At the DFT-r2SCAN level, Sc2ZrP3 (#62) shows an enthalpy of formation of -1.7 eV/atom. According to DFT-r2SCAN, ScRhPtAl (#216) has an enthalpy of formation of -1.1 eV/atom. At the DFT-r2SCAN level, KScSeS (#160) shows an enthalpy of formation of -2.0 eV/atom. According to DFT-r2SCAN, LaMgIr (Pnma) has an enthalpy of formation of -0.7 eV/atom. According to DFT-r2SCAN, Mn6CN (R-3) has an enthalpy of formation of -0.2 eV/atom. At the r2SCAN+rVV10 level, C15H13BrN2 (#2) shows an enthalpy of formation of 0.0 eV/atom. At the r2SCAN+U level, Fr2RbFeF6 (#225) shows an enthalpy of formation of -2.9 eV/atom. As measured, SnCl2 (Pnma) has a formation enthalpy of -325.1 kJ/mol, or -1.123 eV/atom (298 K). According to r2SCAN+rVV10, PbCl2-type tin dichloride has an enthalpy of formation of -1.2 eV/atom. According to DFT-r2SCAN, MgAg2Zn2 (P4/mbm) has an enthalpy of formation of -0.1 eV/atom. According to DFT-r2SCAN, YMg4Ag2 (Cmmm) has an enthalpy of formation of -0.1 eV/atom. At the DFT-r2SCAN level, Na2NpTiO6 (#99) shows an enthalpy of formation of -2.8 eV/atom. At the DFT-r2SCAN level, SrPt2Al2 (#139) shows an enthalpy of formation of -1.1 eV/atom. At the DFT-r2SCAN level, SrCrZr2N4 (#63) shows an enthalpy of formation of -1.4 eV/atom. At the r2SCAN+rVV10 level, Fr2NaHoBr6 (#225) shows an enthalpy of formation of -2.1 eV/atom. At the DFT-r2SCAN level, ZnTeO4 (#30) shows an enthalpy of formation of -1.2 eV/atom. According to DFT-r2SCAN, Cs2AmF8 (#139) has an enthalpy of formation of -2.8 eV/atom. According to DFT-r2SCAN, SrNiIn3 (I4mm) has an enthalpy of formation of -0.4 eV/atom. According to DFT-r2SCAN, La2ScAlO6 (#14) has an enthalpy of formation of -3.7 eV/atom. At the r2SCAN+rVV10 level, C3H4Cl2CuN2S (#14) shows an enthalpy of formation of -0.2 eV/atom. According to DFT-r2SCAN, Ni21Sb2P6 (Fm-3m) has an enthalpy of formation of -0.4 eV/atom. At the DFT-r2SCAN level, KBePaS4 (#11) shows an enthalpy of formation of -1.6 eV/atom. According to r2SCAN+rVV10, LiEuBr4 (#88) has an enthalpy of formation of -1.8 eV/atom. At the DFT-r2SCAN level, Sr2Pd3Si2 (#12) shows an enthalpy of formation of -0.7 eV/atom. According to DFT-r2SCAN, LiBeSb (P63mc) has an enthalpy of formation of -0.3 eV/atom. At the DFT-r2SCAN level, Ta3Ir5 (#65) shows an enthalpy of formation of -0.7 eV/atom. According to DFT-r2SCAN, ScPd7 (#225) has an enthalpy of formation of -0.5 eV/atom. At the DFT-r2SCAN level, Au2Sn (Pnma) shows an enthalpy of formation of -0.1 eV/atom. According to DFT-r2SCAN, YIrGa6 (P4/mmm) has an enthalpy of formation of -0.5 eV/atom. According to r2SCAN+rVV10, BaNiBi2 (#63) has an enthalpy of formation of -0.6 eV/atom. At the r2SCAN+rVV10 level, YMnInTe3 (#62) shows an enthalpy of formation of -0.9 eV/atom. At the DFT-r2SCAN level, Ce2ZrSe5 (#62) shows an enthalpy of formation of -2.0 eV/atom. According to r2SCAN+rVV10, Bi3S4 (#12) has an enthalpy of formation of -0.3 eV/atom.